First-principles data

Calculations on ZnMgC (R-3m) (periodic 4/4 multilayer) with PBEsol yield a ΔHf of 0.45 eV/atom.

Calculations on Ba3PtAu8 (R-3m) with PET-OMat-S (machine-learned potential) yield a mean atomic volume of 23.6 Å³ per atom.

With PBEsol, we obtain for PtIrNb2Si2 (P21/c) (periodic 2/2 multilayer) a ΔHf of -0.89 eV/atom.

With PBEsol, we obtain for ordered Mg2Zn0.5Hg0.5As2 (P3m1) (periodic 1/1 multilayer) (remark: doubtful: the gap is so narrow that the bands may be crossed or inverted) a calculated energy band gap of 0.04 eV.

With rSCAN, we obtain for SnZrS2TeSe (Cc) (periodic 1/1 multilayer) an electronic density of states near the Fermi level (within about 0.4 eV) of 0.197 states/eV per atom.

With r2SCAN, we obtain for AuNi4 (Immm) a magnetic moment per atom of 0.56 μB/atom.

With r2SCAN, we obtain for MnRuP4 (P2/m) a ΔHf of -0.52 eV/atom.

Calculations on FeMn2Ge (F-43m) with PBEsol (remark: doubtful) yield a mean atomic volume of 11.2 Å³ per atom.

Calculations on Cu2BeSiSe2S2 (Amm2) (periodic 3/3 multilayer) with rMS-RPBEl (remark: doubtful: it includes the strain energy of another functional's geometry) yield a ΔHf of -0.35 eV/atom.

With PBEsol, we obtain for MgMnW2O8 (P2) (1 + 1 superlattice) (remark: not the ground state; doubtful) a CBM effective mass of 1.94 m0.

Calculations on PbSe2 (Pnnm) with HSE06 yield a calculated energy band gap of 0.98 eV.

Calculations on Zn2Rh2Ir2TiTa (P-4m2) (periodic 2/2 multilayer) with LDA (remark: doubtful: it includes the strain energy of another functional's geometry) yield a ΔHf of -0.67 eV/atom.